Simulation summary

formula  symmetry  system  method  remark  result
FeBSe3  R-3c  -  BLYP  doubtful  density of states within about 0.2 eV of the Fermi level 0.670 states/eV per atom
D022 TaAl3  I4/mmm  -2% uniaxial deformation along [001]  PBE  -  density of states within about 0.2 eV of the Fermi level 0.161 states/eV per atom; mean Fermi velocity 3.396 10⁵ m/s; energy relative to the unstrained cell 5.285 meV/atom; uniaxial stress, positive in tension -5.290 GPa